Simulation summary

When the third transition state in the aqueous cleavage of the Si-Si bond of SiH(SiH3)2-SiH3 (a cluster model of silicon) by F⁻ (3 further explicit waters, etchant at 1 mol/L, associative path; at this point: Si-O forms and H transfer) is calculated with B3LYP-D4/C-PCM, the internuclear distance of the scissile Si–Si bond to the leaving group is 4.311 Å, the magnitude of the imaginary frequency ν‡ is 861 cm^-1, the forming Si–O bond distance is 2.187 Å and the ∠(incoming group···central atom–leaving group) is 43 °. When the second transition state in the aqueous oxidation of the Si-Si bond of SiF3-SiH(SiH3)2 (a cluster model of silicon) by peracetic acid (3 further explicit waters, etchant at 1 mol/L, multistep oxidation; at this point: 2 Si-O bonds form, Si-Si breaks and O-O breaks) is calculated with B3LYP-D4/C-PCM, the internuclear distance of the scissile Si–Si bond to the leaving group is 2.421 Å, the magnitude of the imaginary frequency ν‡ is 423 cm^-1, the forming Si–O bond distance is 2.844 Å and the ∠(incoming group···central atom–leaving group) is 105 °. When the gas-phase reaction Mo(MeCp)(CO)(NO) + Si(OH)3(Si(OH)3) → Mo(Si(OH)3)2(MeCp)(CO)(NO) (second reactant: a molecular model of an oxygen vacancy, which is an Si-Si bond; surface modeled: silica) is calculated with ωB97X-D3(BJ), the d(Si–Si) of the cleaved bond in the product is 2.97 Å, the Si–Si Mayer bond order in the product (cleaved bond) is 0.16, the shorter new Mo-Si bond length in the product is 2.52 Å, the Mayer bond index of the shorter new Mo–Si bond in the product is 0.74, the bond length of the longer of the newly formed Mo-Si bonds in the product is 2.54 Å and the MBO of the longer newly formed Mo–Si bond in the product is 0.80. We ran B3LYP-D4/C-PCM on the first intermediate in the aqueous cleavage of the Si-Si bond of Si(OH)F-Si on an edge of a ten-atom cage cut from silicon and capped with H, as on a (100) face (a cluster model of silicon) by F⁻ with NH4⁺ (3 further explicit waters, etchant at 1 mol/L, its parts already together, associative path; at this point: adduct) and found that its internuclear distance of the scissile Si–Si bond to the leaving group is 2.366 Å. When the first intermediate in the aqueous cleavage of the Si-Si bond of SiF-Si at a corner of a ten-atom cage cut from silicon and capped with H, as on a (111) face (a cluster model of silicon) by acid hydrolysis with H3O⁺ (3 further explicit waters, etchant at 1 mol/L, associative path; at this point: adduct) is calculated with B3LYP-D4/C-PCM, the internuclear distance of the scissile Si–Si bond to the leaving group is 2.450 Å, the new-bond length d(Si–O) is 1.885 Å and the angle between the newly bound group and the leaving group at the reaction center is 85 °. When intermediate, oxidation of Si-Si in Si(SiH3)2(OH)-SiH3 by H2O2 (aq), cluster model of Si (4 further explicit waters, etchant at 1 mol/L, multistep oxidation; at this point: adduct) is calculated with B3LYP-D4/C-PCM, the internuclear distance of the scissile Si–Si bond to the leaving group is 2.376 Å. When the intermediate in the aqueous oxidation of the Si-Si bond of SiF3-SiH3 (a cluster model of silicon) by H2O2 with HF (3 further explicit waters, etchant at 1 mol/L, its parts already together, multistep oxidation; at this point: adduct) is calculated with B3LYP-D4/C-PCM, the internuclear distance of the scissile Si–Si bond to the leaving group is 2.360 Å, the new-bond length d(Si–O) is 1.791 Å and the angle between the newly bound group and the leaving group at the reaction center is 87 °. When the second transition state in the aqueous cleavage of the Si-Si bond of SiH-Si at a corner of a ten-atom cage cut from silicon and capped with H, as on a (111) face (a cluster model of silicon) by F⁻ with NH4⁺ (3 further explicit waters, etchant at 1 mol/L, its parts already together, direct path with no adduct; at this point: Si-O forms and H transfer) is calculated with B3LYP-D4/C-PCM, the internuclear distance of the scissile Si–Si bond to the leaving group is 4.327 Å, the magnitude of the imaginary frequency ν‡ is 851 cm^-1, the forming Si–O bond distance is 2.036 Å and the ∠(incoming group···central atom–leaving group) is 41 °.